Computed values

crystal, system, functional, remark, ¹⁷O QCC (C_Q) [MHz], quadrupole asymmetry parameter η
low-density a-InGaZnO4 (ρ = 4.75 g/cm³), "O atom (bonded to 1 In and 3 Zn; 3.04 Å from the defect) at interstitial H (charge -1; as H on metal; nearest metals Zn at 1.7 Å, In at 2.1 Å, Zn at 2.9 Å, In at 2.9 Å and Ga at 3.3 Å)", DFT-r2SCAN, such values missed their lab check; a learned potential made the glass; usually not the lowest form at this charge, 3.78, 0.14